DFT results

Within DFT-LDA, LaTiSi2 (Pmn2_1, orthorhombic) ((001) biaxial strain, ε = +1%) is found to have an atomic volume of 19.0 Å3/atom.
Ta3SbO10 (P4mm, tetragonal) (at 3 GPa) was studied in PET-MAD-S 1.6 (machine-learned potential), where its atomic volume equals 18.1 Å3/atom.